{"formula": "diamond cubic Si", "sg": "Fd-3m", "case": "Sn on Si's site next to Zn on Si's site, charge -1, spin 1/2, about C3v symmetry, nucleus: Si with 3 Si at 2.34 to 2.35 Å and 1 Sn at 2.53 Å, 2.53 Å from the atom with the most spin, mean of 3 alike", "xc": "DD-PBE0 on HSE06 geometries", "net spin on the atom (in its Voronoi cell) [electrons]": 0.035}